| crystal | system | functional | remark | 0 K thermochemical limit for the reaction [eV] |
|---|---|---|---|---|
| the gas-phase dissociative electron attachment e⁻ + Si(NMe2)3(OH) → Si(NMe2)2(OH) + NMe2⁻ | - | B2GP-PLYP-D3(BJ)//ωB97X-D3(BJ) | not checked against measurements | 3.78 |
| gas-phase dissociative electron attachment e⁻ + GeMe(CF3) → GeMe⁻ + CF3 | - | PBE0-D3(BJ)//ωB97X-D3(BJ) | not checked against measurements | 1.80 |
| CFI⁻ formation by electron attachment to gas-phase CF2I with loss of a neutral fluorine atom | - | CCSD(T)//ωB97X-D3(BJ) | not checked against measurements | 2.51 |
| gas-phase dissociative ionization e⁻ + IrMe(CO)3 → Ir(CO)3⁺ + CH3 + 2 e⁻ | - | PBE0-D3(BJ)//ωB97X-D3(BJ) | not checked against measurements | 10.50 |
| OAc⁻ formation from gaseous SiH3(OAc) by electron-induced ion-pair dissociation, leaving SiH3⁺ | - | PBE0-D3(BJ)//ωB97X-D3(BJ) | not checked against measurements | 9.77 |
| the gas-phase ion-pair formation e⁻ + InCl(OH)2 → InCl(OH)⁺ + OH⁻ + e⁻ | - | CCSD(T)//ωB97X-D3(BJ) | not checked against measurements | 9.73 |
| gas-phase dissociative electron attachment e⁻ + TeMe2 → TeMe + CH3⁻ | - | B2GP-PLYP-D3(BJ)//ωB97X-D3(BJ) | not checked against measurements | 2.19 |
| gas-phase DI channel e⁻ + CrCl3 → 2e⁻ + CrCl2⁺ + Cl | - | CCSD(T)//ωB97X-D3(BJ) | not checked against measurements; some of this molecule's thresholds have a large triples correction | 12.58 |
| gas-phase dissociative ionization e⁻ + toluene → Ph + CH3⁺ + 2 e⁻ | - | B2GP-PLYP-D3(BJ)//ωB97X-D3(BJ) | this method's mean absolute error is over its lab check's limit | 14.12 |
| the gas-phase dissociative ionization e⁻ + FeS → Fe⁺ + S + 2 e⁻ | - | r2SCAN-D4//ωB97X-D3(BJ) | not checked against measurements; a ground state's spin is unsure | 11.65 |
| gas-phase dissociative ionization e⁻ + Cu(NH2)(acac) → Cu(NH2) + acac⁺ (rearranged) + 2 e⁻ | acac: acetylacetonato | r2SCAN-D4//ωB97X-D3(BJ) | not checked against measurements | 12.06 |
| the gas-phase ion-pair formation e⁻ + SiF3(OSiH3) → SiF3⁻ + SiH3O⁺ (rearranged) + e⁻ | - | PBE0-D3(BJ)//ωB97X-D3(BJ) | not checked against measurements | 9.90 |
| gas-phase dissociative electron attachment e⁻ + BCl2(NHtBu) → BCl(NHtBu) + Cl⁻ | - | ωB97M-V//ωB97X-D3(BJ) | not checked against measurements | 1.63 |
| reaction ZrCl4(AsH3)(g) + e⁻ → ZrCl4⁺(g) + AsH3(g) + 2e⁻ | - | B2GP-PLYP-D3(BJ)//ωB97X-D3(BJ) | not checked against measurements | 11.73 |
| the gas-phase dissociative electron attachment e⁻ + InCl2(Me-amd) → InCl(Me-amd) + Cl⁻ | Me-amd: N,N'-dimethylacetamidinato | B2GP-PLYP-D3(BJ)//ωB97X-D3(BJ) | not checked against measurements | 0.51 |
| gas-phase dissociative electron attachment e⁻ + AlMe2(NH2) → AlMe(NH2)⁻ + CH3 | - | r2SCAN-D4//ωB97X-D3(BJ) | not checked against measurements | 2.53 |
| dissociative electron capture by gaseous Nb(O)H to give NbH + O⁻ | - | PBE0-D3(BJ)//ωB97X-D3(BJ) | not checked against measurements | 5.99 |
| dissociative electron capture by gaseous WOBr to give WBr + O⁻ | - | CCSD(T)//ωB97X-D3(BJ) | not checked against measurements; some of this molecule's thresholds have a large triples correction | 6.20 |
| O2CH-loss channel giving rearranged [Ga(O2CH)]⁻ in gas-phase DEA to Ga(O2CH)2 | - | r2SCAN-D4//ωB97X-D3(BJ) | not checked against measurements | 2.09 |
| gas-phase dissociative ionization e⁻ + AlCl2(SMe) → AlCl(SMe) + Cl⁺ + 2 e⁻ | - | PBE0-D3(BJ)//ωB97X-D3(BJ) | not checked against measurements | 17.84 |
| the gas-phase dissociative ionization e⁻ + GeCl2(CO) → GeCl2⁺ + CO + 2 e⁻ | - | ωB97M-V//ωB97X-D3(BJ) | not checked against measurements | 10.25 |
| electron-induced dipolar dissociation of gaseous WF3Cl3 into Cl⁻ and WF3Cl2⁺ | - | r2SCAN-D4//ωB97X-D3(BJ) | not checked against measurements | 7.90 |
| the gas-phase dissociative electron attachment e⁻ + CF2=CH → CF2⁻ + CH | parent molecule: 2,2-difluorovinyl radical | r2SCAN-D4//ωB97X-D3(BJ) | not checked against measurements | 4.95 |
| dissociative electron attachment to gas-phase Cu(PF3) giving PF3⁻ and Cu | - | r2SCAN-D4//ωB97X-D3(BJ) | not checked against measurements | 0.85 |